Calculations on an F atom (bonded to Al of the surface; one of 2 alike) of reacted SF6 (split into F3S (on Ni) and 3 × F (on Al)) on pristine NiAl (110) facet (areal coverage of 1.08 per square nanometer) with RPBE ΔSCF on r²SCAN+rVV10 geometries (remark: its lab check passed, but had no case like this; other products may be lower) yield a core-level F 1s binding energy (from the Fermi level, calibrated to one measured line) of 683.46 eV.
Calculations on *SiHF$_2$ → *SiF$_2$ + *H over Ir(211) with harmonic transition-state theory on rev-vdW-DF2 (remark: this method missed its lab check on barriers; the saddle is mainly another motion than the bond's breaking) yield a log10 of the forward rate constant in s⁻¹ (200 °C) of 11.8, a log10 of the forward rate constant in s⁻¹ (300 °C) of 11.9, a log10 of the forward rate constant in s⁻¹ (400 °C) of 12.0 and a log10 of the backward rate constant in s⁻¹ (300 °C, per site at unit coverages) of 0.2.
Calculations on the reaction GeH2(g) + H* → GeH3* (insertion in a surface bond) at a surface Ge atom on H-covered Ge(111) (lateral cell area of 1.25 nm²) with HSE06-D3(BJ)//r²SCAN+rVV10 (remark: not checked against measurements; a barrierless path may exist) yield an activation barrier (from the adsorbed state) of 0.07 eV, a transition-state energy (relative to the separated reactants) of -0.84 eV and a reverse barrier of 1.61 eV.
Calculations on the band of the Si-N stretch of N bonded to two C, Hf and Si (mixed with the skeletal bend at N bonded to two C, Hf and Si; symmetric Si-C stretch of CH3 bonded to Si; one mode per cell) at the reacting site after the step O-H* + SiMe2(NMe2)2 → O-SiMe2(NMe2)* + HNMe2 on hydroxylated monoclinic HfO2(-111), with 2.3 terminal OH and 2.3 bridging OH per nm² (1.3 nm² cell) with r²SCAN+rVV10 (remark: not checked against measurements; the product may have lower forms) yield an infrared intensity (per cell, field normal to the surface) of 12 km/mol.
With rev-vdW-DF2 on r²SCAN+rVV10 geometries, we obtain for the reaction Al-O + NH3 → Al-NH2 + H-O of one molecule with one Al-O bond in a-Zr$_2$Al$_2$O$_7$ (lowest identified by screening such bonds) (remark: barely checked against measurements; a learned potential made the glass; probably about 0.2 eV too low, to judge by coupled cluster on molecules; the search is unsure in glasses with a metal; the attacked bond doesn't fully break) a transition-state energy (relative to the free gas and the empty glass) of 1.17 eV.
With rev-vdW-DF2, we obtain for atomic C adsorbed on Si-terminated C49-TiSi2(021) (axes a < c < b) (remark: this method missed its lab check) a formation energy (against CH4(g) and H2(g)) of 1.26 eV.
With HISS + transition-state theory with r²SCAN prefactors, we obtain for interstitial H in amorphous In-Ga-Zn oxide (In:Ga:Zn = 4:1:1) (174-atom sample no. 7) (remark: a learned potential made the glass; the activation energy is too high, to judge by measurements; corrected for the glass's own relaxation) an activation energy of the defect's diffusivity (charge +1, 100 to 400 °C) of 1.15 eV and a log10 of the diffusivity's Arrhenius prefactor in cm²/s (charge +1, 100 to 400 °C) of -1.0.
Calculations on *SiCl(CH$_3$)$_2$ → *Si(CH$_3$)$_2$ + *Cl over Cu(111) with harmonic transition-state theory on optB88-vdW//rev-vdW-DF2 (remark: the same calculation in rev-vdW-DF2 missed its lab check on barriers) yield a log10 of the forward rate constant in s⁻¹ (200 °C) of 10.2, a log10 of the forward rate constant in s⁻¹ (300 °C) of 10.8, a log10 of the forward rate constant in s⁻¹ (400 °C) of 11.2 and a log10 of the backward rate constant in s⁻¹ (300 °C, per site at unit coverages) of 11.8.